First-principles data

monoclinic BiSn₄Te₂Se in P2/m was studied in r2SCAN+rVV10, where its occupation n_6s per Bi atom equals 1.7, its centroid of the occupied Bi 6s PDOS (E_F = 0) equals -10.86 eV, its occupation n_6p per Bi atom equals 3.3, its centroid of the occupied Bi 6p PDOS (E_F = 0) equals -2.76 eV, its occupation n_5s per Sn atom equals 1.8 and its centroid of the occupied Sn 5s PDOS (E_F = 0) equals -6.39 eV.
orthorhombic Ba₄Sb₂SiSe₁₁ in Cmc2₁ was studied in r2SCAN+rVV10, where its occupation n_4p per Se atom equals 4.8 and its centre of gravity of the occupied Se 4p states with respect to the top of the valence band equals -2.48 eV.